{"compound": "an NbOI2-type monolayer of NbOFCl (F above, Cl below)", "system": "relaxed from a polar start", "method": "DFT-r2SCAN", "remark": "the same calculation in r2SCAN+rVV10 missed its lab check; another form is lower than the polar one", "polar displacement of the metal atoms along the metal–oxygen chains [angstrom]": 0.103}